trigonal BaSi2 in P-3m1, face: (0 0 1) by DFT (r2SCAN) -> area fraction of {0001} facets in the Wulff shape 0.0 %
La₅Te₃ in No. 193 by r2SCAN+rVV10 -> area fraction of {0001} facets in the Wulff shape 0.0 %
PtBa₂ in No. 164, face: (0 0 1) by r2SCAN+rVV10 -> area fraction of {0001} facets in the Wulff shape 35 %
ordered Sc₁.₅Al₀.₅N in No. 194 by r2SCAN+rVV10 -> area fraction of {0001} facets in the Wulff shape 12 %